First-principles data

Cu1 Mn1 O10 Te4 [P42/nbc, #133] by r2SCAN+U → formation enthalpy -1.3 eV atom⁻¹
N2 Nb1 Sc1 [Pnma, #62] by r2SCAN meta-GGA → magnetic moment 0.0 μB/atom
Ti7NbN8 [Fm-3m] by r2SCAN meta-GGA → shear modulus 196 GPa, Young's modulus 484 GPa
Hf3NbO [Pm-3m] by r2SCAN+rVV10 → shear modulus 84 GPa, Young's modulus 215 GPa
LuPt8 [I4/mmm], (211) surface by r2SCAN meta-GGA → E_surf 1.9 J m-2
Ge1 Ni1 Zr1(101) [Pnma, #62] by the study of adsorption in HSE06+D4 (starting from r2SCAN's structures) → energy change on hydrogen adsorption using the HSE06 hybrid functional with Grimme's D4 dispersion -1.24 eV, HSE06-D4 adsorption energy of OH -2.35 eV, difference in adsorption energies (H minus OH) at the HSE06-D4 level 1.10 eV
YCu4Si2 [P42/mnm] by r2SCAN meta-GGA → magnetic moment 0.0 μB/atom
Cu2 Mg1 Se4 Si1 [I-4, #82] by r2SCAN+rVV10 → magnetic moment 0.0 μB/atom